Calculated properties

| crystal | symmetry | system | experimental value | method | remark | theoretical energy gap [eV] |
|---|---|---|---|---|---|---|
| Ba<sub>2</sub>ClInO<sub>3</sub> | P4/nmm | - | - | hybrid DFT (HSE06) | - | 3.40 |
| Pb<sub>2</sub>Te<sub>5</sub> | P1 | - | - | r²SCAN+rVV10 | - | 0.00 |
| AgAlCd<sub>2</sub>Se<sub>4</sub> | Pmn2<sub>1</sub> | - | - | HSE06+D3 | - | 2.02 |
| Bi8Te3 | R-3m | - | - | hybrid DFT (HSE06) | - | 0.00 |
| AlCa<sub>2</sub>CrO<sub>5</sub> | Ima2 | - | - | hybrid DFT (HSE06) | - | 4.01 |
| ordered Ba<sub>0.25</sub>Sr<sub>1.75</sub>Ti<sub>3</sub>O<sub>8</sub> | Cm | - | - | hybrid DFT (HSE06) | - | 4.50 |
| In<sub>31</sub>N<sub>32</sub>Zr | Pm-3m | - | - | DFT (r2SCAN) | - | 0.00 |
| CrGdO<sub>6</sub>Te | P-31c | - | - | hybrid DFT (HSE06) | - | 4.47 |
| Br<sub>2</sub>Hg<sub>5</sub> | C2/m | - | - | hybrid DFT (HSE06) | - | 0.00 |
| Mo<sub>2</sub>NbO<sub>6</sub> | P4<sub>2</sub>/mnm | - | - | hybrid DFT (HSE06) | - | 0.67 |
| Al<sub>31</sub>GaP<sub>16</sub>Sb<sub>16</sub> | C2 | - | - | HSEsol | - | 1.71 |
| AsBaHf<sub>7</sub>O<sub>16</sub> | P1 | - | - | r²SCAN0 | - | 3.39 |
| GaO<sub>40</sub>Sc<sub>15</sub>Sr<sub>16</sub> | Cm | - | - | DFT (r2SCAN) | - | 4.25 |
| AgS<sub>2</sub>Sc<sub>4</sub> | Cmcm | - | - | DFT (r2SCAN) | - | 0.00 |
| NbO<sub>4</sub>Sn | Cm | - | - | DFT (r2SCAN) | - | 1.27 |
| DyTl | Pm-3m | - | - | DFT (r2SCAN) | 4f levels left out | 0.00 |
| CCsN<sub>5</sub>O<sub>2</sub> | C2/c | - | - | DFT (r2SCAN) | - | 3.16 |
| K<sub>2</sub>O<sub>4</sub>W | Pnma | - | - | hybrid DFT (HSE06) | - | 6.22 |
| Ag3PbP7 | P21/m | - | - | hybrid DFT (HSE06) | - | 1.19 |
| MgS<sub>3</sub>Zn<sub>2</sub> | Cmc2<sub>1</sub> | - | - | DFT (r2SCAN) | - | 3.25 |
| ordered Ga<sub>0.75</sub>Al<sub>0.25</sub>P | I-42m | start: r²SCAN | - | GW (G0W0@r²SCAN) | - | 2.47 |
| AgInTe2 | I-42d | - | band gap = 0.95 eV (chalcopyrite, thermal gap at 0 K) | QSGW | - | 1.34 |
| Ag<sub>3</sub>RbTe<sub>2</sub> | C2/m | - | - | HSE06+D3 | - | 1.00 |
| Al<sub>31</sub>CoO<sub>48</sub> | R3 | - | - | hybrid DFT (HSE06) | - | 5.18 |